Computed values

Cd4ZnSe3STe (space group C2), C2 order with 40% unlike pairs | Stillinger-Weber (force field) | configurational energy relative to the ordered Imm2 structure containing 40% unlike pairs -1.399 meV/atom
beryllium mercury zinc selenide (BeHgZn3Se5) (space group C2, monoclinic), Imm2 ordering, 20% unlike pairs | PET-OMat-S (machine-learned potential) | configurational energy relative to the ordered Imm2 structure containing 40% unlike pairs -1.581 meV/atom